DFT results

formula, space group, functional, enthalpy of formation [eV/atom], expt.
ZnSO₄, Cmcm, r²SCAN, -1.57, "ZnSO4 (orthorhombic, Pnma): formation enthalpy -980 kJ/mol"
Co₃Ni₄Rh₂, C2/m, r²SCAN, 0.00, -